Calculated properties

AlAg4Sc5 in P4/mmm by HSE → volume 20 Å^3/atom
SnOsVLi in F-43m by r²SCAN → direction-averaged hole mass mh (harmonic mean) 0.579 m₀, G_VRH 59.56 GPa, aggregate Young's modulus Y (VRH) 160.2 GPa, C11 236.3 GPa, C12 140.4 GPa
CoIr2Nb in P4/mmm by PET-OMat-S (machine-learned potential) (remark: without LO-TO splitting) → highest-frequency Γ mode without LO–TO splitting 190 cm-1
GaPtTiLi in F-43m by HSE → calculated band-gap energy 1.8 eV
TiNbSi4 in C2/m, +1.5% biaxial strain in the (001) plane by GGA-PBEsol → volume 15 Å^3/atom
Al2Pd in Fm-3m, at a pressure of 16 GPa by HSE → near-Fermi-level density of states (DOS, window half-width ≈ 0.2 eV) 0.306 states/eV per atom, average Fermi velocity 12.81 10⁵ m/s
Bi2Mn6P in P-62m by r²SCAN → calculated band-gap energy 0.0 eV
NiCo2W in P4/mmm, under uniaxial strain of +2.4% in the [001] direction, other dimensions fixed by BEEF-vdW (remark: doubtful: the average over energy may be far from the value at the Fermi level itself, and can even change the other way) → near-Fermi-level density of states (DOS, window half-width ≈ 0.2 eV) 0.632 states/eV per atom
C4H12Br4FeP in F-43m by r²SCAN → total magnetic moment per atom 0.2 μB/atom
Pb3O4 in Pbam by r²SCAN → effective mass of electrons 0.55 m₀
VTa3C4 in Pm-3m, [001] axis strained uniaxially by -0.8% by r²SCAN → near-Fermi-level density of states (DOS, window half-width ≈ 0.2 eV) 0.434 states/eV per atom, strain energy 1.102 meV atom⁻¹, σ (uniaxial, tension positive) -4.559 GPa
InAu6Sb in Pmm2, [100] axis strained uniaxially by +3% by HSE (remark: doubtful: the k-mesh, or the interpolation on it, may be too coarse) → near-Fermi-level density of states (DOS, window half-width ≈ 0.2 eV) 0.263 states/eV per atom